DFT results

crystal, system, theory, remark, nuclear quadrupole coupling constant C_Q of ¹⁷O [MHz]
melt-quenched amorphous InGaZnO₄ (quench rate 3 K/ps), "O atom (bonded to 2 In and 1 Ga; 3.17 Å from the defect) at an O vacancy holding one H (charge -1; as H on metal; the missing O was bonded to 2 In and 1 Zn; nearest metals In at 1.8 Å, In at 1.8 Å, Zn at 2.0 Å, Ga at 3.0 Å and Ga at 3.4 Å)", HSE06 on r2SCAN geometries, "such values missed their lab check; a learned potential made the glass; metals trap two of the electrons, and in HSE06 such forms are almost never as stable as charge +1", 4.72